DFT results

double perovskite Ba2InTaO6, H interstitial (H_i), at the allowed chemical potentials that minimize its formation energy by r2SCAN with HSE06 band edges (remark: further charges may be stable) -> formation energy ΔE_f with the Fermi level at the center of the bandgap 1.55 eV
CaAgF3 in Pnma, (001) surface, ending in 2 F over F by r2SCAN -> surface energy γ 0.56 J/m^2
PtS in P42/m, Pt self-interstitial (Pt_i), at the allowed chemical potentials that minimize its formation energy by r2SCAN with HSE06 band edges (remark: further charges may be stable) -> E_f(q = +3, E_F = E_VBM) 2.14 eV, E_f(q = +2, E_F = E_VBM) 1.68 eV, E_f(q = +1, E_F = E_VBM) 2.15 eV, E_f(q = 0, E_F = E_VBM) 3.17 eV
AuBe5-type HfNi5, (100) face, Ni-terminated, with 2 Ni beneath and, on the other side, terminated by 2 Ni, with Hf beneath by r2SCAN -> mean surface energy γ 2.47 J/m^2, mean direction-averaged surface stress (tensile positive) 1.9 N/m
HfZrN in P3m1, (10-10) face, Zr-terminated, with N beneath by r2SCAN -> vacuum work function 3.67 eV
α-P3N5 in C2/c, N vacancy (V_N), Wyckoff position 8f (0.13, 0.36, 0.19) by DD-RSH-CAM (remark: further charges may be stable) -> (1+/0) charge transition level above the VBM 2.34 eV, (1+/0) charge transition level below the CBM 4.08 eV, (0/1-) charge transition level above the VBM 3.26 eV, (0/1-) charge transition level below the CBM 3.16 eV, (1-/2-) charge transition level above the VBM 5.26 eV, (1-/2-) charge transition level below the CBM 1.16 eV
Mg3Nb6O11 in P-3m1, (01-11) surface, ending in Nb4O5 over Mg and, on the other side, ending in Mg over Nb by r2SCAN -> mean surface energy γ 1.66 J/m^2, mean direction-averaged surface stress (tensile positive) 0.8 N/m
MgZnTe2 in I-42d, N on Te's site by HSE06 -> (0/1-) charge transition level above the VBM 0.11 eV, (0/1-) charge transition level below the CBM 2.68 eV
2H-WSe2 in P63/mmc, interstitial Ru by DD-RSH-CAM -> (1-/2-) charge transition level above the VBM 1.44 eV, (1-/2-) charge transition level below the CBM 0.08 eV
cubic YOF in F-43m, (110) face, terminated by a half layer of YOF, with YOF beneath, from the bulk band edges by r2SCAN -> ionization potential 6.28 eV
Ag3MgF6 in P21/c, (001) face, Ag-terminated, with F beneath, from the bulk band edges by HSE06 -> conduction band minimum below the vacuum level 5.57 eV
DyBi2O4I in P4/mmm, Dy vacancy (V_Dy) by r2SCAN with HSE06 band edges -> number of unpaired electrons outside 4f shells in charge state -2 1, number of unpaired electrons outside 4f shells in charge state -3 0.00